{"compound": "Si dangling bond (backed by three O) with B in place of the Si near the interface of SiO2 on Si(001) (model 2)", "system": "2.6 Å deep in a-SiO2, measured from interface 1", "method": "HISS", "remark": "one site in one model; not checked against measurements", "passivation reaction energy (negative if exothermic) exchanging atoms with α-rhombohedral B and Si (Fermi level at mid-gap of Si) [eV]": -1.53}